Simulation summary

r2SCAN+rVV10 predicts that BaIn2Te4 (barium indium telluride) in Ama2 has a ΔHf of -0.95 eV per atom.